5-layer stack of BN in Ab Bc Ca Ac Ca stacking, stacking sequence read from the bottom up, capital letters denote anions by r²SCAN+rVV10 (remark: not checked against measurements) -> electrostatic potential offset of layer 2 relative to layer 1 (averaged over each layer's atoms, layers labelled from the bottom) 143.1 mV, interlayer electron transfer from layer 1 up to layer 2 -3.27 ×10¹² cm⁻², electrostatic potential offset of layer 3 relative to layer 2 (averaged over each layer's atoms, layers labelled from the bottom) 125.2 mV, interlayer electron transfer from layer 2 up to layer 3 -3.23 ×10¹² cm⁻², electrostatic potential offset of layer 4 relative to layer 3 (averaged over each layer's atoms, layers labelled from the bottom) 1.8 mV, interlayer electron transfer from layer 3 up to layer 4 0.01 ×10¹² cm⁻²
interstitial O in amorphous InGaZnO4 of low density (4.75 g/cm³), at a site where it rests at charge 0 as a peroxide ion, with O bonded to Ga at 1.89 Å, In at 2.15 Å, and O bonded to Zn at 2.05 Å, In at 2.22 Å, Fermi level at the conduction band minimum, against ½O2 by r²SCAN (remark: a learned potential made the glass; not checked against measurements, and a related check on crystals missed; one site in one model; includes a lasting rearrangement of the glass) -> ΔE_f (charge 0) 0.94 eV, ΔE_f (charge -2) -1.38 eV
amorphous Si3N4 with 4.3×10¹⁴ cm⁻² NH2 and 4.3×10¹⁴ cm⁻² NH, dicarbonyl(methylcyclopentadienyl)(nitrosyl)molybdenum adsorbed on a full inhibitor layer of acetylacetone (enol) (bound by Hacac + NH2* → C5H7O2* + NH3; 3.4 per nm²), less one molecule per cell,, surface cell area 1.16 nm², p = 10 Pa by transition-state theory on rev-vdW-DF2//r²SCAN+rVV10 (remark: not checked against measurements; one patch of a glass that a learned potential made; the slab has a lower form; with estimated vibrations) -> log10(equilibrium coverage) of the molecularly adsorbed species at 250 °C, as a fraction of sites and with reactions neglected -7.8
gas-phase dissociative ionization e⁻ + iPrCp → C5H4 (SMILES [C]1C=CC=C1) + iPr⁺ + 2 e⁻, parent molecule: isopropylcyclopentadienyl radical by B2GP-PLYP-D3(BJ)//ωB97X-D3(BJ) (remark: not checked against measurements) -> thermochemical reaction threshold ΔE(0 K) 11.64 eV